Calculated properties

Q: What does PBEsol give for ordered Nb1.5Ta1.5Al [R32] (on the lattice of Nb3Mo3Al2)?
A: The D(E) averaged from about 0.2 eV below to about 0.2 eV above EF is 1.280 states/eV per atom.

Task: estimate the optB88-vdW result for ordered PdGe0.5Si0.5 [P21/m].
Answer: D(E) averaged from about 0.2 eV below to about 0.2 eV above EF 0.249 states/eV per atom

Q: What does optB86b-vdW give for NbWAl6 [P4/mmm]?
A: The D(E) averaged from about 0.2 eV below to about 0.2 eV above EF is 0.451 states/eV per atom.

Task: estimate the PW91 result for PdPt3SiGe3 [Pm].
Answer: D(E) averaged from about 0.2 eV below to about 0.2 eV above EF 0.248 states/eV per atom

Q: What does PBE give for ordered Si0.5Ge0.5 [P3m1] (on the lattice of SiSn) (remark: doubtful)?
A: The D(E) averaged from about 0.2 eV below to about 0.2 eV above EF is 0.049 states/eV per atom.

Q: What does r2SCAN+D3(BJ) give for SrZn2Ge2 [I4/mmm] (at 1 GPa)?
A: The D(E) averaged from about 0.2 eV below to about 0.2 eV above EF is 0.174 states/eV per atom.

Task: estimate the AM05 result for TaAg [Cmmm] (on the lattice of WAg).
Answer: D(E) averaged from about 0.2 eV below to about 0.2 eV above EF 0.628 states/eV per atom and average vF 6.109 10⁵ m/s

Q: What does PBEsol give for CoRuNi2Ge4 [Pm] (-1.2% uniaxial strain along [010])?
A: The D(E) averaged from about 0.2 eV below to about 0.2 eV above EF is 0.423 states/eV per atom, the strain energy is 0.598 meV/atom and the σ (uniaxial, tension positive) is -1.109 GPa.

Task: estimate the PBE result for Ge2Si5C [Pm].
Answer: D(E) averaged from about 0.2 eV below to about 0.2 eV above EF 0.117 states/eV per atom

Q: What does PBE give for GdCuSn [P63mc] (remark: doubtful)?
A: The D(E) averaged from about 0.2 eV below to about 0.2 eV above EF is 0.179 states/eV per atom and the spin polarization near the Fermi level is 18.59 %.

Task: estimate the PBEsol result for Sr2TiNbO6 [P4/mmm] (+3% uniaxial strain along [100]).
Answer: D(E) averaged from about 0.2 eV below to about 0.2 eV above EF 0.201 states/eV per atom, strain energy 10.14 meV/atom and σ (uniaxial, tension positive) 8.565 GPa

Task: estimate the PBEsol result for tungsten disulphide [P42/mnm].
Answer: D(E) averaged from about 0.2 eV below to about 0.2 eV above EF 0.523 states/eV per atom